compound, space group, functional, result
BaSr8As6, R-3, r2SCAN+rVV10, energy above the convex hull 24 meV/atom; cohesive energy 3.74 eV/atom; ρ 4.31 g/cm^3
C4H8CdF4MoN2O4, P3221, r²SCAN, r²SCAN bandgap excluding SOC 3.20 eV
Tl2PbS3, Immm, r2SCAN+rVV10, heat of formation -0.41 eV/atom
BaTeS2O8, C2/m, r²SCAN, me* 1.60 m0
Ba3Pd2Zn9, Immm, r²SCAN, g(EF) 0.41 per eV per atom
ScCo2Sb, Fm-3m, r²SCAN, wavelength of the dip in reflectivity 410 nm; dip reflectivity R_dip 46 %
Ba2NpAmO6, C2/m, r2SCAN+U, computed band-gap energy 0.42 eV
NaCePu2S4, P2/m, r²SCAN, worst-axis resistivity scaling figure of merit ρ0 × λ 326 ×10⁻¹⁶ Ω m²; transport spin polarization 46 %
Y6Ir5Au, Cmmm, r²SCAN, magnetization 0.037 T; P(EF) -4 %
LaPtSiN, P4/nmm, r²SCAN, mean interband ε″ (800–2500 nm) 12
BaZn2In9, P6/mmm, r²SCAN, "abs. cross section per particle volume (small sphere in water, 400–700 nm) 7.1 μm²/μm³; abs. cross section per particle volume (small sphere in water, 700–1350 nm) 2.1 μm²/μm³"
RbTlPbO3, P21/m, r²SCAN, energy above the convex hull 70 meV/atom; cohesive energy 3.45 eV/atom; ρ 7.16 g/cm^3; spin-orbit-corrected formation energy per atom -1.042 eV/atom